beta-RbCuC<sub>2</sub>
functional: r2SCAN
calculated lowest direct bandgap: 2.05 eV

monoclinic NbCrP<sub>3</sub> (C2/m, No. 12)
functional: r2SCAN+rVV10
largest site-resolved magnetic moment: 1.80 μ_B
volume magnetization μ<sub>0M</sub>: 0.00 T
magnitude of the spin polarization at the Fermi level: 0.00 %
min(E<sub>non</sub>-FM) − E<sub>FM</sub>: -30 meV per magnetic atom

FeIn2SiSe6 (P21212)
functional: r2SCAN+rVV10
calculated energy gap: 0.49 eV

monoclinic Cs<sub>2</sub>PbSn (C2/c, No. 15), start: r²SCAN
functional: G0W0@r2SCAN
minimum direct G0W0 band gap (r2SCAN starting point): 1.86 eV
difference between the direct and fundamental band gaps (G0W0 from r2SCAN): 0.13 eV